DFT results

| crystal | symmetry | method | remark | ΔE_mix vs. Cmcm AgTaS₃ and Cmcm AgTaSe₃ [meV per atom] |
|---|---|---|---|---|
| Ag₂SSe₅Ta₂ | No. 8 | LDA | doubtful: it includes the strain energy of another functional's geometry | 8.339 |